With r2SCAN+rVV10 on rev-vdW-DF2 geometries, we obtain for an ordered monolayer of the sulfonic acid C8H18O3S (R-SO3H → RSO3* + ½ H2, R = octyl) on bare Ni(111) substrate (surface density 3.85 molecules per nm², 1 in each cell) (remark: not checked against measurements; uncertain by about 0.2 μB) a spin moment change Δm_s of the FM slab on coating of 0.2 μB per molecule.
Calculations on an ordered monolayer of the carboxylic acid C19H38O2 (R-COOH → RCOO* + ½ H2, R = octadecyl) on bare Co(0001) substrate (surface density 5.44 molecules per nm², 2 in each cell) with r2SCAN+rVV10 on rev-vdW-DF2 geometries (remark: not checked against measurements; uncertain by about 0.2 μB) yield a spin moment change Δm_s of the FM slab on coating of 0.2 μB per molecule.